Computed values

Formula, Space group, Case, Theory, Remark, Net spin moment of the cell [μB], Largest spin moment on one atom [μB]
Sc3InGa2N6, P3m1, "neutral Ga vacancy (site 1 of 2), 48-atom cell", r2SCAN+rVV10, doubtful: the cell isn't fully relaxed, 2.375, 0.468
ScLuB2S6, No. 148, "Pb_Lu, 1 in every 4 substituted", r2SCAN meta-GGA, doubtful, 0.497, 0.057